First-principles data

1. GdRuGa₃ (Pm3̄m): r2SCAN shear modulus 65 GPa, Young's modulus 165 GPa
2. ScAu₂ (I4/mmm): r2SCAN shear modulus 52 GPa, Young's modulus 137 GPa
3. MoCr2Co2Be18 (Fd-3m), no spin: r2SCAN shear modulus 108 GPa, Young's modulus 265 GPa
4. PbC₄F₂ (P1̄): r²SCAN+rVV10 shear modulus 55 GPa, Young's modulus 137 GPa
5. Pb₂XeI₂F₂ (I4/mmm): r²SCAN+rVV10 shear modulus 11 GPa, Young's modulus 27 GPa
6. Mo₄NiB₃ (I4/mcm): r2SCAN shear modulus 144.6 GPa, Young's modulus 376 GPa
7. tsumoite (BiTe): r2SCAN shear modulus 14.4 GPa, Young's modulus 36 GPa
8. CoOsIr (Ama2): r2SCAN shear modulus 164 GPa, Young's modulus 421 GPa
9. GdPt₂In (P6₃/mmc): r2SCAN shear modulus 42 GPa, Young's modulus 113 GPa
10. Ru2TaIn (Fm-3m): r2SCAN shear modulus 124 GPa, Young's modulus 319 GPa
11. spodumene (LiAlSi₂O₆): r2SCAN shear modulus 85.4 GPa, Young's modulus 215 GPa; vs lab value: shear modulus = 72 GPa (spodumene, single crystal, 298 K, isotropic average); LiAlSi2O6 (keatite type, P41212): Young's modulus = 118 GPa (ceramic)
12. rutile MnO₂: PBE shear modulus 103.1 GPa, Young's modulus 268 GPa